Computed values

Within HSE12, monoclinic Hf₃Zr₂N₄ in C2/m is found to have a near-Fermi-level density of states (DOS, window half-width ≈ 0.4 eV) of 0.285 states/eV per atom.

Within DFT (r2SCAN), neutral magnesium on the platinum site in tetragonal MgPtAl₅ in P4/mmm (28 atoms/cell) is found to have a near-Fermi-level density of states (DOS, window half-width ≈ 0.4 eV) of 0.322 states/eV per atom.

Within DFT (PBEsol), a sulfur atom occupying a tellurium lattice site (next to 1 Bi and 5 Sn) in tetragonal Sn₄BiTe₅ in I4/m (1 in every 15 substituted) is found to have a near-Fermi-level density of states (DOS, window half-width ≈ 0.4 eV) of 0.366 states/eV per atom.

monoclinic Ba₂YInAg₂S₂Se₄ in C2/m was studied in AM05, where its directionally averaged hole effective mass (harmonic mean) equals 0.451 m0.

Within DFT (r2SCAN), tetragonal Ca₂Ir₂GeSi in P4mm is found to have a unit cell dimension a of 4.148 angstrom and a unit-cell parameter c of 6.954 angstrom.

A neutral Ru vacancy in Ba3Ru2BiO9 in P-3m1 (30-atom cell, from the pure elements) was studied in hybrid DFT (HSE06) (remark: doubtful: it includes the strain energy of another functional's geometry), where its formation energy E_f equals 3.7 eV.

A (100)-oriented surface of tetragonal In₄AlP₄As in I4̄m2 (8.3 Å thick) was studied in DFT (LDA), where its theoretical lowest direct bandgap equals 1.135 eV.

Within MVS, a (010)-oriented surface of orthorhombic IrPdSi₂ in Pmc2₁ (18.2 Å thick) is found to have a near-Fermi-level density of states (DOS, window half-width ≈ 0.2 eV) of 0.189 states/eV per atom.

Within DFT (r2SCAN), a (110)-oriented surface of tetragonal PdNiCu in I4mm (7.5 Å thick) is found to have a surface energy of 1.8 J/m^2.

A (100)-oriented surface of orthorhombic Ti₅Si in Cmmm (5.9 Å thick) was studied in hybrid DFT (HSE06), where its E_vac − EF equals 3.8 eV.

Within DFT (r2SCAN), a (112̄0)-oriented surface of rhombohedral BaPdNiGa in R3m (8.6 Å thick) is found to have a near-Fermi-level density of states (DOS, window half-width ≈ 0.2 eV) of 0.528 states/eV per atom.

A neutral titanium vacancy defect (14-fold site) in hexagonal Ti₆NiAl₂ in P6̄2m (27-atom host supercell, chemical potentials taken from the elemental phases) was studied in hybrid DFT (HSE06) (remark: doubtful: it includes the strain energy of another functional's geometry), where its formation energy E_f equals 3.1 eV.

Within vdW-DF-cx, neutral interstitial hydrogen in rhombohedral Ca₂Pt₃Zn in R3̄m (24-atom host supercell, chemical potentials taken from the elemental phases) (remark: doubtful: it includes the strain energy of another functional's geometry) is found to have a formation energy E_f of 0.0 eV.

orthorhombic FeCo₂B₄ in Immm was studied in DFT (r2SCAN), where its magnetic moment equals 0.4 μB/atom.

Within MACE-MPA-0 (machine-learned potential), a (101̄0)-oriented surface of hexagonal NdPtIn in P6̄2m (6.5 Å thick) is found to have a surface energy of 1.0 J/m^2.

Within hybrid DFT (HSE06), a neutral H interstitial in LaRh2ZnSi in P4/nmm (30-atom cell, from the pure elements) (remark: doubtful: it includes the strain energy of another functional's geometry) is found to have a formation energy E_f of 0.1 eV.

Within hybrid DFT (HSE06), orthorhombic Ta₄PdIr₁₁ in Amm2 (near configuration) (remark: doubtful: it includes the strain energy of another functional's geometry) is found to have an E_int of the pair (< 0 for attraction) of -0.056 eV.

A (001)-oriented surface of orthorhombic VAlF₅ in Immm (3.8 Å thick) was studied in CHGNet 0.3.0 (machine-learned potential), where its surface energy equals 0.9 J/m^2.

Within DFT (LDA), a (101̄1)-oriented surface of hexagonal aluminium diboride (AlB₂) in P6/mmm (6.1 Å thick) (remark: doubtful: it includes the strain energy of another functional's geometry) is found to have a surface energy of 2.0 J/m^2.

Within hybrid DFT (HSE06), a (100)-oriented surface of orthorhombic Ir₅Pt in Cmmm (5.8 Å thick) is found to have a near-Fermi-level density of states (DOS, window half-width ≈ 0.2 eV) of 0.992 states/eV per atom.

hexagonal CaPt₂ in P6₃/mmc was studied in SevenNet-l3i5 (machine-learned potential), where its mean atomic volume equals 19 Å³ per atom.

monoclinic Ca₄Cu₃NiSi₈ in C2/m was studied in DFT (PBEsol), where its bulk modulus K equals 79 GPa.

In4GaP2As3 in C2 was studied in MS-PBEl (remark: doubtful: it includes the strain energy of another functional's geometry), where its enthalpy of formation equals -0.2 eV/atom.

Within DFT (PBEsol), orthorhombic CdMg₂O₃ in Cmc2₁ is found to have a mean atomic volume of 13 Å³ per atom.

monoclinic Sc₆GeSe₂S₃ in C2/m was studied in DFT (r2SCAN), where its enthalpy of formation equals -1.9 eV/atom.

The neutral cobalt self-interstitial in hexagonal Sc₆CoTe₂ in P6̄2m (27 atoms/cell) was studied in DFT (r2SCAN), where its near-Fermi-level density of states (DOS, window half-width ≈ 0.4 eV) equals 0.806 states/eV per atom.

A sheet of W3MoS8 in Pm (2 layers) was studied in HSEsol (remark: doubtful), where its conduction band minimum below the vacuum level equals 4.0 eV.

La2CoRhO6 in R-3 was studied in hybrid DFT (HSE06) (remark: doubtful: the cells may be in different spin or electronic states, so their differences needn't come from the stated change), where its highest spin moment of any atom equals 2.630 μ_B.

A lanthanum atom occupying a strontium lattice site in hexagonal SrAg₃Al₂ in P6/mmm (25% La doping) was studied in SCAN, where its near-Fermi-level density of states (DOS, window half-width ≈ 0.4 eV) equals 0.470 states/eV per atom.

A strontium atom occupying a potassium lattice site in cubic dipotassium hexafluoromanganate (1 in every 8 substituted) was studied in hybrid DFT (HSE06), where its theoretical largest spacing between adjacent energy levels near the Fermi level equals 4.614 eV, its theoretical energy gap between occupied and unoccupied states equals 0.000 eV, its total magnetic moment per cell equals 13 μ_B and its highest spin moment of any atom equals 3.142 μ_B.

Within hybrid DFT (HSE06), the (100) surface of TiPt5 in Cmmm (9.7 Å film) is found to have an E_vac − EF of 5.1 eV.

Within DFT (LDA), Ga2Al2BP5 in Cm is found to have a mean atomic volume of 18 Å³ per atom.